Calculated properties

formula & case & theory & remark & result \\
\hline
an isolated pair of neutral N and Br atoms & lowest electronic state found, relative to the separate atoms & scalar-relativistic PBE0 & not checked against measurements & interatomic potential energy U(r) at r = 0.9 Å 66.67 eV; interatomic potential energy U(r) at r = 1 Å 37.86 eV; interatomic potential energy U(r) at r = 1.1 Å 20.46 eV; interatomic potential energy U(r) at r = 1.2 Å 10.14 eV; interatomic potential energy U(r) at r = 1.3 Å 4.128 eV; interatomic potential energy U(r) at r = 1.4 Å 0.704 eV \\
an isolated pair of neutral Li and Ge atoms & lowest electronic state found, relative to the separate atoms & scalar-relativistic CCSD(T) & not checked against measurements & interatomic potential energy U(r) at r = 0.7 Å 79.12 eV; interatomic potential energy U(r) at r = 0.8 Å 48.76 eV; interatomic potential energy U(r) at r = 0.9 Å 31.32 eV; interatomic potential energy U(r) at r = 1 Å 20.91 eV; interatomic potential energy U(r) at r = 1.1 Å 14.37 eV; interatomic potential energy U(r) at r = 1.2 Å 10.04 eV \\
isolated neutral Ne–Pt atom pair & lowest-lying state found, measured from the free-atom dissociation limit & scalar-relativistic MP2 & not checked against measurements; lacks spin-orbit coupling, which matters here & interatomic potential energy U(r) at r = 1.5 Å 7.052 eV; interatomic potential energy U(r) at r = 1.6 Å 4.247 eV; interatomic potential energy U(r) at r = 1.8 Å 1.613 eV; interatomic potential energy U(r) at r = 2 Å 0.764 eV; interatomic potential energy U(r) at r = 2.2 Å 0.525 eV; interatomic potential energy U(r) at r = 2.4 Å 0.245 eV \\
isolated neutral Be–Lu atom pair & lowest-lying state found, measured from the free-atom dissociation limit & scalar-relativistic MP2 & not checked against measurements & interatomic potential energy U(r) at r = 1 Å 38.40 eV; interatomic potential energy U(r) at r = 1.1 Å 25.04 eV; interatomic potential energy U(r) at r = 1.2 Å 16.92 eV; interatomic potential energy U(r) at r = 1.8 Å 2.325 eV; interatomic potential energy U(r) at r = 2 Å 0.845 eV; interatomic potential energy U(r) at r = 2.2 Å 0.265 eV \\
isolated neutral Sc–Ta atom pair & lowest-lying state found, measured from the free-atom dissociation limit & scalar-relativistic MP2 & not checked against measurements & interatomic potential energy U(r) at r = 0.9 Å 215.0 eV \\
an isolated pair of neutral Al and Au atoms & lowest electronic state found, relative to the separate atoms & scalar-relativistic ωB97M-V & not checked against measurements & interatomic potential energy U(r) at r = 1.2 Å 49.05 eV; interatomic potential energy U(r) at r = 1.3 Å 30.56 eV; interatomic potential energy U(r) at r = 1.4 Å 18.67 eV; interatomic potential energy U(r) at r = 1.5 Å 10.91 eV; interatomic potential energy U(r) at r = 1.6 Å 5.797 eV; interatomic potential energy U(r) at r = 1.8 Å 0.172 eV \\
an isolated pair of neutral Pd and Ta atoms & lowest electronic state found, relative to the separate atoms & scalar-relativistic Hartree-Fock & not checked against measurements; lacks spin-orbit coupling, which matters here & interatomic potential energy U(r) at r = 1.1 Å 142.7 eV; interatomic potential energy U(r) at r = 1.2 Å 88.63 eV; interatomic potential energy U(r) at r = 1.3 Å 55.05 eV; interatomic potential energy U(r) at r = 1.4 Å 34.02 eV; interatomic potential energy U(r) at r = 1.5 Å 20.90 eV; interatomic potential energy U(r) at r = 1.6 Å 12.73 eV \\
isolated neutral F–Sr atom pair & lowest-lying state found, measured from the free-atom dissociation limit & scalar-relativistic ωB97M-V & not checked against measurements & interatomic potential energy U(r) at r = 0.15 Å 11266.9 eV; interatomic potential energy U(r) at r = 0.2 Å 6608.8 eV; interatomic potential energy U(r) at r = 0.25 Å 4194.0 eV; interatomic potential energy U(r) at r = 0.3 Å 2757.0 eV; interatomic potential energy U(r) at r = 0.35 Å 1877.3 eV; interatomic potential energy U(r) at r = 0.4 Å 1323.0 eV \\
isolated neutral Ni–W atom pair & lowest-lying state found, measured from the free-atom dissociation limit & scalar-relativistic ωB97M-V & not checked against measurements; lacks spin-orbit coupling, which matters here & interatomic potential energy U(r) at r = 1 Å 135.6 eV; interatomic potential energy U(r) at r = 1.1 Å 80.61 eV; interatomic potential energy U(r) at r = 1.2 Å 47.83 eV; interatomic potential energy U(r) at r = 1.3 Å 28.23 eV; interatomic potential energy U(r) at r = 1.4 Å 16.42 eV; interatomic potential energy U(r) at r = 1.5 Å 9.292 eV \\
isolated neutral Fe–Tl atom pair & lowest-lying state found, measured from the free-atom dissociation limit & scalar-relativistic Hartree-Fock & not checked against measurements & interatomic potential energy U(r) at r = 0.35 Å 7563.1 eV; interatomic potential energy U(r) at r = 0.4 Å 5151.0 eV; interatomic potential energy U(r) at r = 0.45 Å 3636.7 eV; interatomic potential energy U(r) at r = 0.5 Å 2634.5 eV; interatomic potential energy U(r) at r = 0.6 Å 1419.9 eV; interatomic potential energy U(r) at r = 0.7 Å 790.9 eV \\
isolated neutral Li–Zn atom pair & lowest-lying state found, measured from the free-atom dissociation limit & scalar-relativistic CCSD(T) & not checked against measurements & interatomic potential energy U(r) at r = 0.07 Å 10996.0 eV; interatomic potential energy U(r) at r = 0.1 Å 6442.8 eV; interatomic potential energy U(r) at r = 0.125 Å 4499.3 eV; interatomic potential energy U(r) at r = 0.15 Å 3283.9 eV; interatomic potential energy U(r) at r = 0.2 Å 1883.2 eV; interatomic potential energy U(r) at r = 0.25 Å 1154.6 eV \\
an isolated pair of neutral Ca and Sb atoms & lowest electronic state found, relative to the separate atoms & scalar-relativistic ωB97M-V & not checked against measurements & interatomic potential energy U(r) at r = 0.25 Å 10501.2 eV; interatomic potential energy U(r) at r = 0.3 Å 6885.5 eV; interatomic potential energy U(r) at r = 0.35 Å 4643.9 eV; interatomic potential energy U(r) at r = 0.4 Å 3263.1 eV; interatomic potential energy U(r) at r = 0.45 Å 2372.0 eV; interatomic potential energy U(r) at r = 0.5 Å 1777.0 eV \\
an isolated pair of neutral Mg and Cr atoms & lowest electronic state found, relative to the separate atoms & scalar-relativistic r2SCAN & not checked against measurements & interatomic potential energy U(r) at r = 0.15 Å 9995.7 eV; interatomic potential energy U(r) at r = 0.2 Å 5701.2 eV; interatomic potential energy U(r) at r = 0.25 Å 3589.7 eV; interatomic potential energy U(r) at r = 0.3 Å 2443.6 eV; interatomic potential energy U(r) at r = 0.35 Å 1685.5 eV; interatomic potential energy U(r) at r = 0.4 Å 1168.5 eV \\
an isolated pair of neutral Ar and Ta atoms & lowest electronic state found, relative to the separate atoms & scalar-relativistic CCSD(T) & not checked against measurements; lacks spin-orbit coupling, which matters here & interatomic potential energy U(r) at r = 1 Å 142.2 eV; interatomic potential energy U(r) at r = 1.1 Å 94.22 eV; interatomic potential energy U(r) at r = 1.2 Å 63.04 eV; interatomic potential energy U(r) at r = 1.3 Å 42.81 eV; interatomic potential energy U(r) at r = 1.4 Å 29.23 eV; interatomic potential energy U(r) at r = 1.5 Å 20.00 eV \\
isolated neutral Rh–Hf atom pair & lowest-lying state found, measured from the free-atom dissociation limit & scalar-relativistic r2SCAN & not checked against measurements; lacks spin-orbit coupling, which matters here & interatomic potential energy U(r) at r = 1.1 Å 127.1 eV; interatomic potential energy U(r) at r = 1.2 Å 75.19 eV; interatomic potential energy U(r) at r = 1.3 Å 43.38 eV; interatomic potential energy U(r) at r = 1.4 Å 23.56 eV; interatomic potential energy U(r) at r = 1.5 Å 11.31 eV; interatomic potential energy U(r) at r = 1.6 Å 3.843 eV \\
isolated neutral He–Ir atom pair & lowest-lying state found, measured from the free-atom dissociation limit & scalar-relativistic ωB97M-V & not checked against measurements; lacks spin-orbit coupling, which matters here & interatomic potential energy U(r) at r = 2 Å 0.431 eV; interatomic potential energy U(r) at r = 2.2 Å 0.295 eV; interatomic potential energy U(r) at r = 2.4 Å 0.223 eV; interatomic potential energy U(r) at r = 2.6 Å 0.166 eV; interatomic potential energy U(r) at r = 2.8 Å 0.093 eV \\
isolated neutral Ir–Pb atom pair & lowest-lying state found, measured from the free-atom dissociation limit & scalar-relativistic Hartree-Fock & not checked against measurements & interatomic potential energy U(r) at r = 0.45 Å 8229.0 eV; interatomic potential energy U(r) at r = 0.5 Å 5711.9 eV; interatomic potential energy U(r) at r = 0.6 Å 2987.2 eV; interatomic potential energy U(r) at r = 0.7 Å 1681.9 eV; interatomic potential energy U(r) at r = 0.8 Å 989.3 eV; interatomic potential energy U(r) at r = 0.9 Å 603.1 eV \\
isolated neutral Tc–Bi atom pair & lowest-lying state found, measured from the free-atom dissociation limit & scalar-relativistic MP2 & not checked against measurements & interatomic potential energy U(r) at r = 0.5 Å 4058.6 eV; interatomic potential energy U(r) at r = 0.6 Å 2260.0 eV; interatomic potential energy U(r) at r = 0.7 Å 1314.7 eV; interatomic potential energy U(r) at r = 0.8 Å 780.4 eV; interatomic potential energy U(r) at r = 0.9 Å 480.1 eV; interatomic potential energy U(r) at r = 1 Å 306.7 eV \\
isolated neutral N–Co atom pair & lowest-lying state found, measured from the free-atom dissociation limit & scalar-relativistic CCSD(T) & not checked against measurements & interatomic potential energy U(r) at r = 0.125 Å 9227.7 eV; interatomic potential energy U(r) at r = 0.15 Å 6692.2 eV; interatomic potential energy U(r) at r = 0.2 Å 3802.3 eV; interatomic potential energy U(r) at r = 0.25 Å 2340.0 eV; interatomic potential energy U(r) at r = 0.3 Å 1541.6 eV; interatomic potential energy U(r) at r = 0.35 Å 1070.8 eV \\
isolated neutral Xe–Pt atom pair & lowest-lying state found, measured from the free-atom dissociation limit & scalar-relativistic PBE0 & not checked against measurements; lacks spin-orbit coupling, which matters here & interatomic potential energy U(r) at r = 2 Å 2.254 eV; interatomic potential energy U(r) at r = 2.2 Å 0.076 eV; interatomic potential energy U(r) at r = 2.4 Å -0.477 eV \\
isolated neutral He–O atom pair & lowest-lying state found, measured from the free-atom dissociation limit & scalar-relativistic Hartree-Fock & not checked against measurements & interatomic potential energy U(r) at r = 0.05 Å 3434.1 eV; interatomic potential energy U(r) at r = 0.07 Å 2217.4 eV; interatomic potential energy U(r) at r = 0.1 Å 1353.7 eV; interatomic potential energy U(r) at r = 0.125 Å 972.9 eV; interatomic potential energy U(r) at r = 0.15 Å 728.9 eV; interatomic potential energy U(r) at r = 0.2 Å 438.3 eV \\
isolated neutral Mg–Tl atom pair & lowest-lying state found, measured from the free-atom dissociation limit & scalar-relativistic ωB97M-V & not checked against measurements & interatomic potential energy U(r) at r = 0.6 Å 815.1 eV; interatomic potential energy U(r) at r = 0.7 Å 487.6 eV; interatomic potential energy U(r) at r = 0.8 Å 307.4 eV \\
isolated neutral S–Nb atom pair & lowest-lying state found, measured from the free-atom dissociation limit & scalar-relativistic CCSD(T) & not checked against measurements & interatomic potential energy U(r) at r = 2 Å -5.178 eV \\
isolated neutral Ar–Cd atom pair & lowest-lying state found, measured from the free-atom dissociation limit & scalar-relativistic CCSD(T) & not checked against measurements & interatomic potential energy U(r) at r = 2.4 Å 1.165 eV; interatomic potential energy U(r) at r = 2.6 Å 0.653 eV; interatomic potential energy U(r) at r = 2.8 Å 0.361 eV; interatomic potential energy U(r) at r = 3 Å 0.192 eV; interatomic potential energy U(r) at r = 3.25 Å 0.078 eV; interatomic potential energy U(r) at r = 3.5 Å 0.023 eV \\